Simulation summary

- trigonal Nb2CN [P3m1, No. 156]: DFT (r2SCAN) formation energy -0.48 eV per atom
- HfPtSi [Pnma]: DFT-PBEsol formation energy -1.18 eV per atom
- rhombohedral SnSiO3 [R-3, No. 148]: DFT-PBEsol formation energy -2.27 eV per atom
- Hf2NbC2N [I4mm]: PET-OMAD-S (machine-learned potential) formation energy -1.23 eV per atom